DFT results

crystal, symmetry, functional, remark, energy of mixing from ZrPd2Sn and ZrAg2Sn in the Fm-3m structure [meV/atom]
Zr₂Ag₃PdSn₂, "Pn-3m, No. 224", rVV10, doubtful: it includes the strain energy of another functional's geometry, -0.369